Simulation summary

MACE-MPA-0 (machine-learned potential) gives MnNdO3 (Pm-3m) (remark: not the ground state) a polycrystalline longitudinal sound velocity of 6.660 km s⁻¹, a v_t (polycrystal) of 3.635 km s⁻¹ and an elastic-constant Debye temperature T_D of 527.0 K. SevenNet-l3i5 (machine-learned potential) predicts that Ir3Si (Pm-3m) has a polycrystalline longitudinal sound velocity of 5.113 km s⁻¹, a v_t (polycrystal) of 2.267 km s⁻¹ and an elastic-constant Debye temperature T_D of 315.9 K.